PBEsol on HSE06 geometries run on Si, interstitial Ir, charge 0, spin 1/2, about Cs symmetry, nucleus: Si with 4 Si at 2.33 to 2.52 Å and 1 Ir at 2.44 Å, 3.96 Å from the atom with the most spin, mean of 2 alike (remark: the isotropic part lacks core polarization) finished: A_iso(²⁹Si) = -1.04 MHz, ²⁹Si anisotropic HFCC A_aniso (A∥ = A_iso + 2A_aniso) = -2.47 MHz